Computed values

When TiSeS (R3m) (2 + 2 superlattice) is calculated with r2SCAN+rVV10, the density is 4.208 g/cm3, the nearest-neighbor distance averaged over all atoms is 2.486 Å, the a-axis lattice constant is 3.472 Å, the c-axis length is 36.03 Å, the Se–neighbour distance averaged over the 3 closest atoms is 2.537 Å and the S–neighbour distance averaged over the 3 closest atoms is 2.436 Å.